Simulation summary

nickel trialuminide (R-3m), (11-20) slab, film thickness 4.3 Å; r2SCAN+rVV10 (remark: doubtful: it includes the strain energy of another functional's geometry); surface energy: 1.62 J/m²
white tin (tin), (100) slab, film thickness 11.9 Å; DFT (LDA) (remark: doubtful: it includes the strain energy of another functional's geometry); surface energy: 0.60 J/m² [expt.: Sn (I41/amd): mean surface energy = 0.673 J/m² (at melting point, in vacuum, zero creep)]
MnFe5 (P2/m), (100) slab, film thickness 9.6 Å; DFT (LDA) (remark: doubtful: it includes the strain energy of another functional's geometry); surface energy: 3.30 J/m²
Ag2CuSn (P2_1/m), (010) slab, film thickness 6.8 Å; DFT-r2SCAN; surface energy: 0.80 J/m²
NbAs (I41md), (100) surface, 3.4 Å film; AM05 (remark: doubtful: it includes the strain energy of another functional's geometry); surface energy: 1.95 J/m²
cobalt aluminide (R-3m), (10-10) slab, film thickness 5.4 Å; revPBE (remark: doubtful: it includes the strain energy of another functional's geometry); surface energy: 1.78 J/m²
orthorhombic cesium lead bromide, (010) slab, film thickness 4.5 Å; DFT-PBEsol; surface energy: 0.13 J/m²
PbCdTe2 (R-3m), (11-20) slab, film thickness 6.6 Å; DFT-PBE (remark: doubtful: it includes the strain energy of another functional's geometry); surface energy: 0.31 J/m²
θ-Al2O3 (C2/m), (001) surface, 10.9 Å film; DFT-PBEsol (remark: doubtful: it includes the strain energy of another functional's geometry); surface energy: 2.07 J/m² [expt.: Al2O3 (phase not stated): mean surface energy = 0.905 J/m² (polycrystal)]
Pt3Au2Cu (C2/m), (100) slab, film thickness 8.5 Å; MACE-MPA-0 (machine-learned potential); surface energy: 1.45 J/m²
face-centered cubic gold, (001) slab, film thickness 10.3 Å; DFT-PBEsol; surface energy: 1.18 J/m² [expt.: Au (Fm-3m): mean surface energy = 1.41 J/m² (near melting point)]
InGaPSb (P3m1), (11-20) slab, film thickness 4.2 Å; DFT-PBEsol; surface energy: 0.29 J/m²
ScAlN2 (P4/mmm), (110) slab, film thickness 8.6 Å; SCAN (remark: doubtful: it includes the strain energy of another functional's geometry); surface energy: 1.11 J/m²
BaZnAsF (P4/nmm), (100) surface, 6.3 Å film; DFT-PBEsol; surface energy: 0.68 J/m²
Pd4Co2Si3 (Amm2), (010) slab, film thickness 10.3 Å; SevenNet-0 (machine-learned potential); surface energy: 1.66 J/m²
Ni3In2Bi2 (C2/m), (001) slab, film thickness 10.2 Å; PET-OMat-S (machine-learned potential); surface energy: 0.68 J/m²
TaGe2 (P6222), (0001) surface, 9.1 Å film; DFT-PBE; surface energy: 1.73 J/m²
full-Heusler Co2ZrGa (Fm-3m), (110) surface, 6.3 Å film; DFT-r2SCAN (remark: doubtful: it includes the strain energy of another functional's geometry); surface energy: 2.05 J/m²
titanium monosilicide (Cmmm), (010) slab, film thickness 12.3 Å; DFT (LDA) (remark: doubtful: it includes the strain energy of another functional's geometry); surface energy: 1.56 J/m²
Cd3ZnS2Se2 (Cm), (010) slab, film thickness 8.3 Å; DFT-PBEsol; surface energy: 0.34 J/m²
titanium ditelluride (Fd-3m), (001) slab, film thickness 8.1 Å; DFT-PBE (remark: doubtful: it includes the strain energy of another functional's geometry); surface energy: 0.32 J/m²
TiMoN2 (P-6m2), (11-20) slab, film thickness 4.3 Å; DFT-PBE; surface energy: 2.62 J/m²
hafnium silicate (F-43m), (110) slab, film thickness 5.8 Å; DFT-PBEsol; surface energy: 1.54 J/m²
niobium pentoxide (Pmmn), (010) slab, film thickness 19.3 Å; DFT-PBEsol; surface energy: 0.75 J/m²